transfer of one hydrogen atom from CCCHCC* to the surface, leaving CCCCC*, on I-modified CoAl(110) (Al/Co-terminated, 3.3 preadsorbed I/nm²), cell cross-section 0.91 nm^2
functional: RPBE//rev-vdW-DF2
remark: not checked against measurements
energy of reaction with all species adsorbed separately: 0.78 eV

fragmentation of the cyclic adsorbate C(CH₂CH₃)(SiCl₂)CHCHCHCH into ethyl-Cp and SiCl₂ adspecies on the cobalt/silicon-terminated (110) facet of CoSi₂
functional: RPBE//rev-vdW-DF2
remark: not checked against measurements
energy of reaction with all species adsorbed separately: -0.23 eV